- Co₄NiPt (P6/mmm), at 9 GPa: HSE06 hybrid DFT near-Fermi-level density of states (DOS, window half-width ≈ 0.2 eV) 0.328 states/eV per atom, spin polarization around the Fermi energy -36.96 %, largest local magnetic moment (spin contribution) 2.215 μB
- Cu₂Si (Fm3̄m): vdW-DF3-opt1 near-Fermi-level density of states (DOS, window half-width ≈ 0.2 eV) 0.364 states/eV per atom, Fermi velocity averaged over the Fermi surface 10.72 10⁵ m/s
- C₃Nb₄ (R3m): GGA-PBEsol near-Fermi-level density of states (DOS, window half-width ≈ 0.2 eV) 0.449 states/eV per atom
- CaMnP₂V (I4̄m2): DFT-LDA near-Fermi-level density of states (DOS, window half-width ≈ 0.2 eV) 0.912 states/eV per atom, spin polarization around the Fermi energy 6.95 %, largest local magnetic moment (spin contribution) 1.659 μB
- ScIr2Pb (Fm-3m): rMS-RPBEl near-Fermi-level density of states (DOS, window half-width ≈ 0.2 eV) 0.862 states/eV per atom, Fermi velocity averaged over the Fermi surface 2.750 10⁵ m/s, spin polarization around the Fermi energy -6.75 %, largest local magnetic moment (spin contribution) 0.394 μB
- Pt (I4/mmm): rSCAN near-Fermi-level density of states (DOS, window half-width ≈ 0.2 eV) 1.078 states/eV per atom, Fermi velocity averaged over the Fermi surface 6.852 10⁵ m/s
- CN₂TiW₂ (P3m1): GGA-PBEsol near-Fermi-level density of states (DOS, window half-width ≈ 0.2 eV) 0.371 states/eV per atom
- AsHfN (P4/nmm): WC near-Fermi-level density of states (DOS, window half-width ≈ 0.2 eV) 0.134 states/eV per atom
- YVB4 (P6/mmm): MS1 near-Fermi-level density of states (DOS, window half-width ≈ 0.2 eV) 0.206 states/eV per atom
- SnTe (Pnma), (100) plane strained biaxially by -3%, remaining dimensions unchanged: rVV10 near-Fermi-level density of states (DOS, window half-width ≈ 0.2 eV) 0.062 states/eV per atom, strain energy per atom 16.15 meV atom⁻¹, mean in-plane stress σ∥ (positive = tensile) -2.630 GPa
- VMoN2 (Pnnm), on the lattice of NbMoN2: HSE06 hybrid DFT near-Fermi-level density of states (DOS, window half-width ≈ 0.2 eV) 0.429 states/eV per atom
- Mo₃Nb₅ (P4/mmm): r2SCAN+D3(BJ)-ATM near-Fermi-level density of states (DOS, window half-width ≈ 0.2 eV) 0.747 states/eV per atom
- SnPbGe2Te6 (P312), -0.5% biaxial strain in the (0001) plane: mBEEF near-Fermi-level density of states (DOS, window half-width ≈ 0.2 eV) 0.286 states/eV per atom
- Cd₃CuPt₄ (I4/mmm): optB86b-vdW near-Fermi-level density of states (DOS, window half-width ≈ 0.2 eV) 0.304 states/eV per atom
- Hf₄Pd (I4/mmm), in the unit cell of Ti₄Pd: r2SCAN meta-GGA near-Fermi-level density of states (DOS, window half-width ≈ 0.2 eV) 0.745 states/eV per atom
- Ti3Rh (Pm-3m): HSE06 hybrid DFT near-Fermi-level density of states (DOS, window half-width ≈ 0.2 eV) 0.843 states/eV per atom, Fermi velocity averaged over the Fermi surface 3.487 10⁵ m/s